MgPbO₂, free-standing 2D crystal, strained +3% along both in-plane axes by DFT-PBEsol => strain energy 17.83 meV per atom, mean normal membrane stress (tension positive) 2.405 N/m
tetragonal SnGeTe₂ [P4/mmm], +1% equibiaxial strain in (001) by DFT-r2SCAN => strain energy 2.349 meV per atom, mean in-plane normal stress in the tension-positive convention 1.343 GPa
trigonal InAlP₂ [P3m1], -2% equibiaxial strain in (112̄0) by PET-MAD-S 1.6 (machine-learned potential) => strain energy 8.027 meV per atom, mean in-plane normal stress in the tension-positive convention -2.848 GPa
orthorhombic PtNiSi₂ [Pmc2₁], uniaxial strain ε = -1% along [010] by MACE-MPA-0 (machine-learned potential) => strain energy 0.615 meV per atom, uniaxial stress (tension positive) -1.448 GPa
hexagonal diamond Sn, -3% biaxial (112̄0) strain at constant perpendicular cell length by GFN1-xTB (tight binding) => strain energy 26.76 meV per atom, mean in-plane normal stress in the tension-positive convention -4.335 GPa
Ba2SnTiO6 [P4/mmm], -2% biaxial strain in the (001) plane by DFT-PBE => strain energy 11.04 meV per atom, mean in-plane normal stress in the tension-positive convention -6.385 GPa
orthorhombic Pb₃ZrTi₂O₉ [Pmm2], uniaxial strain ε = -0.75% along [100] by MACE-MPA-0 (machine-learned potential) (remark: doubtful: it relaxed to a cell whose proportions differ from the given one's by over 8%) => strain energy 0.273 meV per atom, uniaxial stress (tension positive) -0.787 GPa
monoclinic SiO₂ [C2/c], uniaxial strain ε = +1.6% along [001] by BKS (force field) (remark: doubtful: it relaxed to a cell whose proportions differ from the given one's by over 8%) => strain energy 0.826 meV per atom, uniaxial stress (tension positive) 1.228 GPa
B2 NiAl, -0.5% equibiaxial strain in (001) by MACE-MPA-0 (machine-learned potential) => strain energy 0.286 meV per atom, mean in-plane normal stress in the tension-positive convention -0.752 GPa
tetragonal GeScSbSe₂Te₂ [I4̄m2], uniaxial strain ε = -1.2% along [001] by DFT-r2SCAN => strain energy 1.693 meV per atom, uniaxial stress (tension positive) -1.584 GPa
rocksalt LaP [Fm3̄m], +1.2% equibiaxial strain in (001) by DFT-r2SCAN => strain energy 4.314 meV per atom, mean in-plane normal stress in the tension-positive convention 2.095 GPa
tetragonal HfTa₂NbC₄ [I4/mmm], +2.25% biaxial (110) strain at constant perpendicular cell length by PET-MAD-S 1.6 (machine-learned potential) => strain energy 20.88 meV per atom, mean in-plane normal stress in the tension-positive convention 12.38 GPa
Cd3HgTe4 [P-43m], +2% biaxial strain in the (001) plane, other dimensions held by Stillinger-Weber (force field) => strain energy 7.751 meV per atom, mean in-plane normal stress in the tension-positive convention 1.766 GPa
monoclinic FeCo₂Ni₃ [P2/m], +0.5% equibiaxial strain in (001) by MACE-MPA-0 (machine-learned potential) => strain energy 0.733 meV per atom, mean in-plane normal stress in the tension-positive convention 2.085 GPa
monoclinic Bi₃V₃N₈ [Pm], uniaxial strain ε = +1.2% along [100] by SevenNet-0 (machine-learned potential) (remark: doubtful: it relaxed to a cell whose proportions differ from the given one's by over 8%) => strain energy 0.172 meV per atom, uniaxial stress (tension positive) 0.254 GPa
orthorhombic CoNi₃Si₈ [Pmmm], +2% biaxial (001) strain at constant perpendicular cell length by PET-MAD-S 1.6 (machine-learned potential) => strain energy 10.51 meV per atom, mean in-plane normal stress in the tension-positive convention 6.068 GPa
monoclinic InVSe₄ [P2₁/c], uniaxial strain ε = +1% along [010] by MACE-MPA-0 (machine-learned potential) => strain energy 0.542 meV per atom, uniaxial stress (tension positive) 0.757 GPa
TiSiO4 [I-4], -0.5% biaxial strain in the (110) plane by rigid-ion Morse (force field) => strain energy 0.279 meV per atom, mean in-plane normal stress in the tension-positive convention -0.445 GPa
monoclinic W₄Se₇Te [Pm], -1.6% equibiaxial strain in (001) by r2SCAN+D3(BJ) => strain energy 8.090 meV per atom, mean in-plane normal stress in the tension-positive convention -3.859 GPa
monoclinic FeCo₂NiB₂ [Cm], -1% equibiaxial strain in (001) by PET-OMat-S (machine-learned potential) => strain energy 2.356 meV per atom, mean in-plane normal stress in the tension-positive convention -4.351 GPa
YSc2N3 [P-3m1], +1.6% uniaxial strain along [1-100] by DFT-PBE => strain energy 3.168 meV per atom, uniaxial stress (tension positive) 5.045 GPa
Mg2CdZn3O6 [P3m1], -1.2% biaxial strain in the (11-20) plane by PET-OMat-S (machine-learned potential) => strain energy 2.703 meV per atom, mean in-plane normal stress in the tension-positive convention -3.429 GPa
HfSnS₄, free-standing 2D crystal, uniaxial strain ε_xx = +4.5%, x ∥ shortest lattice vector by DFT-PBEsol => strain energy 16.09 meV per atom, uniaxial stress as force per unit width (positive for tension) 2.938 N/m
trigonal Ga₂TeSe [P3̄m1], +3.6% biaxial (0001) strain at constant perpendicular cell length by PET-OMAD-S+D3(BJ) (machine-learned potential) => strain energy 20.88 meV per atom, mean in-plane normal stress in the tension-positive convention 3.340 GPa
trigonal MgZn₃S₂Se₂ [P3m1], uniaxial strain ε = -1.5% along [0001] by MACE-MPA-0 (machine-learned potential) => strain energy 1.489 meV per atom, uniaxial stress (tension positive) -1.382 GPa
Pt2CuAl [P4/mmm], -1.5% uniaxial strain along [110] by EAM (force field) (remark: doubtful: it relaxed to a cell whose proportions differ from the given one's by over 8%) => strain energy 1.816 meV per atom, uniaxial stress (tension positive) -2.785 GPa
orthorhombic Sc₄AlN₅ [Immm], +4.5% biaxial (001) strain at constant perpendicular cell length by WC => strain energy 66.55 meV per atom, mean in-plane normal stress in the tension-positive convention 20.07 GPa
Ta2MoVC4 [C2/m], +2% biaxial strain in the (001) plane by MACE-MPA-0 (machine-learned potential) => strain energy 16.66 meV per atom, mean in-plane normal stress in the tension-positive convention 12.28 GPa
WMo2Si6 [C222], +2% biaxial strain in the (010) plane by rSCAN => strain energy 16.64 meV per atom, mean in-plane normal stress in the tension-positive convention 9.750 GPa
tetragonal RuAl₂ [I4/mmm], uniaxial strain ε = -0.5% along [100] by DFT-PBE => strain energy 0.292 meV per atom, uniaxial stress (tension positive) -1.174 GPa
wurtzite AlAs [P63mc], +3.6% biaxial strain in the (10-10) plane, other dimensions held by PET-OMat-S (machine-learned potential) => strain energy 29.30 meV per atom, mean in-plane normal stress in the tension-positive convention 5.022 GPa
orthorhombic Sb₂Se₃ [Pnma], -1.5% equibiaxial strain in (100) by PBE+D3(BJ) => strain energy 3.235 meV per atom, mean in-plane normal stress in the tension-positive convention -1.299 GPa